First-principles data

Li₅Au₆Sn in Immm, no. 71 by r2SCAN → enthalpy of formation -0.5 eV per atom
ThIrAl in P6̄2m, no. 189 by r2SCAN → elastic tensor component C11 183 GPa, elastic tensor component C12 91.3 GPa, elastic tensor component C13 121 GPa, elastic tensor component C33 241 GPa, elastic tensor component C44 61.1 GPa